First-principles data

* Sc6P2O (P21/c): r2SCAN meta-GGA calculated band gap 0.00 eV
* CsTl2CdF5 (Immm): HSE06 hybrid DFT calculated band gap 4.53 eV
* SiO₂ (C222₁): r2SCAN meta-GGA calculated band gap 6.32 eV; vs lab value: SiO2 (amorphous, fused silica): band gap = 9.0 eV (298 K)
* Sc₃Zr₂S₈ (C2/m): r2SCAN meta-GGA calculated band gap 0.00 eV